Compound; Symmetry; Theory; Result
La2PuS5; Pnma; r2SCAN meta-GGA; magnetic moment 0.50 μB/atom
TiNb2C3; C2/m; r2SCAN meta-GGA; ρλ along the worst axis 11.7 ×10⁻¹⁶ Ω m²